First-principles data

clean C54-TiSi2(001), Br atom (bonded to Ti of the surface; one of 2 alike) of reacted Br2 (split into 2 × Br (on Ti)), at a coverage of 0.64/nm² by r²SCAN+rVV10 (remark: the thin slab distorts; the surface is metastable, as it has a lower form; other products may be lower) → r(Br_ads–Ti_surf) 2.42 Å, z − z(top heavy atom of the adsorbate-free surface) 2.5 Å